{"compound": "Co2CrS4", "space_group": "P-42m", "method": "r2SCAN+rVV10", "remark": "doubtful", "ΔHf [eV atom⁻¹]": -0.56}
{"compound": "TiRu3RhAl3", "space_group": "P4mm", "method": "SevenNet-0 (machine-learned potential)", "ΔHf [eV atom⁻¹]": -0.84}
{"compound": "Sc2HfIn", "space_group": "P4/mmm", "method": "HSE06", "remark": "doubtful: it includes the strain energy of another functional's geometry", "ΔHf [eV atom⁻¹]": -0.27}
{"compound": "YAuSi", "space_group": "P-6m2", "method": "LDA", "remark": "doubtful: it includes the strain energy of another functional's geometry", "ΔHf [eV atom⁻¹]": -0.89}
{"compound": "PdTl2Br4Cl2", "space_group": "I4/mmm", "method": "PET-MAD-S 1.6 (machine-learned potential)", "ΔHf [eV atom⁻¹]": -0.85}
{"compound": "NaFeO6I", "space_group": "P312", "method": "PBEsol", "ΔHf [eV atom⁻¹]": -1.01}
{"compound": "MgCdHg2Te4", "space_group": "R3m", "method": "rMS-RPBEl", "remark": "doubtful: it includes the strain energy of another functional's geometry", "ΔHf [eV atom⁻¹]": -0.45}
{"compound": "LaCoBN", "space_group": "P4/nmm", "method": "MACE-MPA-0 (machine-learned potential)", "ΔHf [eV atom⁻¹]": -1.00}
{"compound": "V6Fe7", "space_group": "R-3m", "method": "r2SCAN+rVV10", "remark": "doubtful: it includes the strain energy of another functional's geometry", "ΔHf [eV atom⁻¹]": 0.02}
{"compound": "CaZrP2O8", "space_group": "C2/m", "method": "LDA", "remark": "doubtful: it includes the strain energy of another functional's geometry", "ΔHf [eV atom⁻¹]": -3.10}
{"compound": "Sc3In2AlN6", "space_group": "P2/m", "method": "optPBE-vdW", "remark": "doubtful: it includes the strain energy of another functional's geometry", "ΔHf [eV atom⁻¹]": -1.09}
{"compound": "CoPtNiSi3", "space_group": "R3m", "method": "r2SCAN", "ΔHf [eV atom⁻¹]": -0.33}